First-principles data

Within r2SCAN, As1 Sc2 (P4/nmm, no. 129) is found to have a heat of formation of -1.1 eV/atom. Within r2SCAN, Mn1 O6 Ti2 Y1 (P42/nmc, no. 137) is found to have a rigidity modulus of 88 GPa and an elastic modulus of 232 GPa. Within r2SCAN+U, Li1 Mg2 Ni1 O4 (Cmce, no. 64) is found to have a volumetric mass density of 4.20 g cm⁻³ and an E_compound − E_competing phases of 14 meV atom⁻¹. Al1 Na1 O4 Si1 (I-4, no. 82) was studied in r2SCAN, where its self-trapped hole (STH) binding energy equals 1.21 eV, its self-trapped hole (STH) level above Ev equals 2.67 eV and its depth of the self-trapped hole level on O equals 2.67 eV. Within r2SCAN, a (100)-oriented surface of C2 Ni1 Ra1 (P4/nmm, no. 129) (remark: on (100), next to Ni) is found to have a final-state energy for H2 dissociation onto adjacent sites (r2SCAN) of -0.63 eV. A (10-12)-oriented surface of As3 Se3 Te1 W2 (P312, no. 149) was studied in r2SCAN+rVV10 (remark: may be polar), where its surface energy σ equals 0.7 J/m². K1 La1 Mn1 O6 W1 (P21, no. 4) was studied in HSE06, where its computed band-gap energy equals 3.4 eV. Al1 Cu1 Mg1 S4 Zn1 (I-4, no. 82) was studied in r2SCAN, where its magnetic moment equals 0.0 μB per atom. Hf2 N1 Sc3 (P63/mmc, no. 194) was studied in r2SCAN, where its atomic volume equals 20 Å^3/atom. Al3 W1 (C2/m, no. 12) was studied in r2SCAN, where its atomic volume equals 15 Å^3/atom. Within PBEsol, K4 S21 Sc14 (C2/m, no. 12) is found to have a bulk elastic modulus of 47 GPa. zinc metavanadate (Ccce, no. 68) was studied in r2SCAN+rVV10, where its rigidity modulus equals 45 GPa and its elastic modulus equals 109 GPa. Within r2SCAN+rVV10, a (101)-oriented surface of Ru1 S1 Te1 (Pbca, no. 61) is found to have a surface energy σ of 1.3 J/m². Within r2SCAN, a (101)-oriented surface of Ca1 O5 Te2 (Pbcn, no. 60) is found to have a surface energy σ of 0.4 J/m². A (010)-oriented surface of CrB-type yttrium monosilicide was studied in r2SCAN, where its work function equals 2.3 eV. The (10-10) surface of LiRhCdSn (P63mc) was studied in r2SCAN, where its H2 adsorption energy ΔE_ads in the molecular state from r2SCAN equals -0.08 eV. A (001)-oriented surface of magnesium gallium selenide (P2/m, no. 10) was studied in r2SCAN+rVV10, where its surface energy σ equals 0.1 J/m². C4 Cr4 Y1 (I4/m, no. 87) was studied in a learned potential, on a structure that the potential relaxed and DFT didn't, where its V_MLIP (MLIP-relaxed geometry, not DFT-relaxed) equals 10.69 Å^3/atom, its MLIP formation energy (MLIP-relaxed structure, no DFT relaxation) equals -0.187 eV/atom and its ΔE_MLIP vs. competing phases (MLIP-relaxed, not DFT-relaxed) equals 7 meV atom⁻¹. Ge3 Pu1 Y3 (R3c, no. 161) was studied in r2SCAN, where its magnetic moment equals 0.0 μB per atom. Within r2SCAN, calcite-type strontium carbonate (R-3c, no. 167) is found to have a bulk elastic modulus of 69 GPa. Experiment gives SrCO3 (strontianite, Pnma) a bulk modulus of 58 GPa (isothermal, pressure derivative assumed 4, DAC compression). Au1 Na1 S4 Sr4 (Cmcm, no. 63) was studied in r2SCAN, where its atomic volume equals 27 Å^3/atom. As1 Ga2 Sb1 (Pmc21, no. 26) was studied in r2SCAN, where its magnetic moment equals 0.0 μB per atom. Al1 Gd3 O6 (Cmc21, no. 36) was studied in r2SCAN, where its volumetric mass density equals 7.24 g cm⁻³, its E_compound − E_competing phases equals 12 meV atom⁻¹ and its cohesive energy (E_coh) equals 6.91 eV/atom. Within r2SCAN, Ac2 F1 La6 N1 O10 (Pm, no. 6) is found to have a heat of formation of -3.5 eV/atom. HfI4 (C2/c) was studied in r2SCAN+rVV10, where its heat of formation equals -1.0 eV/atom. In the lab, it shows a formation enthalpy of -493.7 kJ/mol (298.15 K). Within HSE06+D3, LaCu3S3 (R-3) is found to have a heat of formation of -1.1 eV/atom. Within r2SCAN+rVV10, a (110)-oriented surface of Be1 Cu1 Ga1 Se3 (Cc, no. 9) is found to have a surface energy σ of 0.7 J/m². Within r2SCAN+rVV10, I-Cu2WS4 (I-42m) is found to have a magnetic moment of 0.0 μB per atom. Within r2SCAN, a (001)-oriented surface of Co3 Nb1 Si3 Ta2 (Imm2, no. 44) (non-spin-polarized) (remark: may be polar) is found to have a surface energy σ of 3.0 J/m². A (230)-oriented surface of Be3 N4 W1 (Pmn21, no. 31) was studied in r2SCAN, where its surface energy σ equals 1.1 J/m². Within r2SCAN, Ge3 Ni2 Zn1 (R-3m, no. 166) is found to have a bulk elastic modulus of 123 GPa. Pd14 Y5 (P-1, no. 2) (compare: mixture) was studied in BEEF-vdW against the same mixture relaxed again, where its reaction energy for formation from competing phases with the BEEF-vdW functional equals 39 meV atom⁻¹.